CsNb2O6 [#227]
functional: r2SCAN
bulk modulus B: 104 GPa

TiFeCo2 [#225]
functional: r2SCAN
bulk modulus B: 180 GPa